Calculated properties

- Ge(100)-(2×1), with one H on each dimer atom, surface Ge atom (bonded to 3 Ge, and to Si of the adsorbate; 0.1 Å above the adsorbate-free surface's top heavy atom) beside the adsorbed product of the step Ge-H* + SiMe3(NMe2) → Ge-SiMe3* + HNMe2, coverage 0.78 per nm²: r2SCAN ΔSCF on r2SCAN+rVV10 geometries (remark: its lab check passed, but had no case like this; a 3p hole stands in for the 3d one; the product may have lower forms) binding energy E_b of the germanium 3d5/2 level with respect to the vacuum level of the surface without adsorbates (calibrated to one measured line) 33.50 eV, Ge 3d5/2 core-level shift with respect to the substrate line -0.15 eV, initial-state Ge 3d5/2 chemical shift referenced to the substrate signal -0.23 eV, relaxation contribution to the Ge 3d5/2 chemical shift with respect to the substrate peak 0.08 eV
- adsorbate-free (100) surface of Si0.5Ge0.5 with p(2×2)-ordered tilted dimers, surface Ge atom (bonded to 3 Si, and to Si of the adsorbate; 0.5 Å below the adsorbate-free surface's top heavy atom) beside reacted SiHCl3 (split into Cl2HSi (on Ge) and Cl (on Si)), 0.82 nm⁻² coverage: PBEsol ΔSCF on r2SCAN+rVV10 geometries (remark: its lab check passed, but had no case like this; one random arrangement of the alloy; a 3p hole stands in for the 3d one; other products may be lower) binding energy E_b of the germanium 3d5/2 level with respect to the vacuum level of the surface without adsorbates (calibrated to one measured line) 34.10 eV, Ge 3d5/2 core-level shift with respect to the substrate line 0.18 eV